Calculated properties

GGA-PBEsol predicts that SrCuSi in P6̄m2 has a formation energy per atom of -0.35 eV atom⁻¹.

When BaO (Fm-3m) is measured, the formation enthalpy is -553.5 kJ/mol, or -2.868 eV/atom (NaCl type, 298 K). GGA-PBEsol predicts that rock-salt BaO has a formation energy per atom of -2.60 eV atom⁻¹.

r2SCAN meta-GGA predicts that CuBe₂Al in Fm3̄m has a formation energy per atom of 0.10 eV atom⁻¹.

r²SCAN+rVV10 predicts that Tl₂SeO₃ in Cm has a formation energy per atom of -0.93 eV atom⁻¹.

r²SCAN+rVV10 predicts that ThScInSn5 in P4/mmm (no spin) has a formation energy per atom of -0.37 eV atom⁻¹.

r2SCAN meta-GGA predicts that KBa₄Zn₂Al₃Sb in P6̄m2 has a formation energy per atom of -0.46 eV atom⁻¹.

r²SCAN+rVV10 predicts that KAsF₆ in R3̄ has a formation energy per atom of -2.69 eV atom⁻¹.

Measurements on TeO2 (P41212) find a formation enthalpy of -77.1 kcal/mol (298 K). HSE06 hybrid DFT predicts that TeO₂ in Fdd2 has a formation energy per atom of -0.92 eV atom⁻¹.

r2SCAN meta-GGA predicts that antiperovskite Mn₃InN in Pm3̄m has a formation energy per atom of -0.34 eV atom⁻¹.

r²SCAN+rVV10 gives As2O2Cl6 in P21/c a formation energy per atom of -0.84 eV atom⁻¹.

r²SCAN+U predicts that Ni₄UO₅ in I4/m has a formation energy per atom of -1.39 eV atom⁻¹.

r2SCAN meta-GGA gives LaSn in Cmcm a formation energy per atom of -0.92 eV atom⁻¹.

r²SCAN+rVV10 gives CsPbClF2 in I4mm a formation energy per atom of -2.46 eV atom⁻¹.

r²SCAN+rVV10 predicts that Ca₂LuAgSe₄ in Cmmm has a formation energy per atom of -1.83 eV atom⁻¹.

r2SCAN meta-GGA gives SrCuSb2 in P4/nmm a formation energy per atom of -0.59 eV atom⁻¹.

Measurements on Tl2SeO4 (Pnma) find a formation enthalpy of -151 kcal/mol, or -0.935 eV/atom (298 K). r²SCAN+rVV10 gives beta-K2SO4-type Tl₂SeO₄ a formation energy per atom of -0.93 eV atom⁻¹.

r²SCAN+rVV10 gives TlBiSe₂ in R3̄m a formation energy per atom of -0.51 eV atom⁻¹.

r2SCAN meta-GGA gives LiOsAl₂ in Fm3̄m a formation energy per atom of -0.42 eV atom⁻¹.

GGA-PBEsol gives AgSeS in Pmn2₁ a formation energy per atom of -0.04 eV atom⁻¹.

As measured, GaPO4 (trigonal, P3121) has a formation enthalpy of -2.441 eV/atom. r2SCAN meta-GGA gives CrVO4-type GaPO₄ a formation energy per atom of -2.28 eV atom⁻¹.

Experiment gives Ag2SeO4 (Fddd) a formation enthalpy of -420.69 kJ/mol. rev-vdW-DF2 gives Ag2SeO4 in P31m a formation energy per atom of -0.30 eV atom⁻¹.

r²SCAN+U predicts that LiNiF₂ in C2/m has a formation energy per atom of -2.11 eV atom⁻¹.

r2SCAN meta-GGA predicts that Li₂NBr in C2/m has a formation energy per atom of -0.96 eV atom⁻¹.

r²SCAN+rVV10 gives Ba₂HgO₃ in Immm a formation energy per atom of -2.06 eV atom⁻¹.